Simulation summary

compound	space group	case	theory	result	observed
NaBiHf2O6	C2/m	on the lattice of NaBiTi2O6	HSE06	calculated electronic band gap 3.98 eV	-
TaBiBa2O6	C2/m	under biaxial strain of -3% in the (010) plane	GLLB-SC	electron effective mass 0.62 mₑ	-
Pd2Mn	Cmcm	constrained to the MnFe2 lattice	PBEsol	DOS near EF (about ±0.2 eV) 1.206 states/eV per atom; spin polarization near the Fermi level 40.84 %; GH 205.0 GPa; Young's modulus (Voigt–Reuss–Hill average) 565.4 GPa; maximum spin magnetic moment on a single atom 1.165 μB; isotropic Poisson ratio (VRH) 0.379	unstrained Pd2Mn (orthorhombic, Pnma): ordered moment = 4 μB (powder, for Mn, sample with 32 at% Mn, neutron diffraction)
InCdLiSe3	Cm	under biaxial strain of +1% in the (010) plane	r²SCAN	calculated electronic band gap 1.50 eV	-